NbTaB2 (P4/mmm, tetragonal) was studied in WC (remark: doubtful: it includes the strain energy of another functional's geometry), where its energy of mixing ΔE_mix (reference states: TaB and NbB, both in space group Fm-3m) equals -1.993 meV atom⁻¹.